DFT results

AgCu5 [P4/mmm], neutral Cu-on-Ag antisite, 54-atom cell; r²SCAN+D4; density of electronic states g(E) within roughly 0.4 eV on either side of the Fermi level: 0.279 states/eV per atom
Al3CuAg3 [I4mm], Co atom occupying an Ag lattice site (next to 4 Ag, 5 Al and 4 Cu), site fraction 1/15; r²SCAN; density of electronic states g(E) within roughly 0.4 eV on either side of the Fermi level: 0.247 states/eV per atom
YBaSb [I4/mmm]; GGA-PBEsol; density of electronic states g(E) within roughly 0.4 eV on either side of the Fermi level: 1.185 states/eV per atom
SnInNi3Se2 [R-3m], neutral interstitial Se, periodic cell with 28 atoms; optB88-vdW; density of electronic states g(E) within roughly 0.4 eV on either side of the Fermi level: 0.471 states/eV per atom